{"compound": "Ba6 S2 Se3 Te1", "space_group": "C2/m, monoclinic", "method": "WC", "remark": "doubtful: it includes the strain energy of another functional's geometry", "energy relative to the composition-weighted average of Ba2SeTe and Ba2SeS in their P4/mmm forms [meV per atom]": 0.053}